First-principles data

Calculations on the recoil ejection of HfS from the surface of reconstructed bare monoclinic HfO2(001) with O then replaced by S at 8.5 per nm² (Hf at z_top − 1.38 Å (z_top = highest atom), HfS kicked as one unit along the outward normal with its shared ligands, bonded to the surface via 2 Hf-O, 3 Hf-S and 1 S-Hf, A = 1.06 nm², T = 0 K) with PBEsol on r2SCAN geometries (remark: not checked against measurements) yield an unrelaxed binding energy of HfS (cost of removal as a neutral unit, all atoms fixed) of 14.44 eV.